First-principles data

| Formula | System | Method | Remark | ¹⁷O QCC (C_Q) [MHz] | Quadrupolar asymmetry |
|---|---|---|---|---|---|
| a-InGaZnO4 | O atom (bonded to 2 In and 2 Zn; 3.14 Å from the defect) at interstitial H (charge +1; as a hydroxyl; nearest metals In at 2.5 Å, Ga at 2.5 Å, Zn at 2.5 Å, In at 2.5 Å and In at 3.0 Å) | r²SCAN | such values missed their lab check; a learned potential made the glass | -1.30 | 0.50 |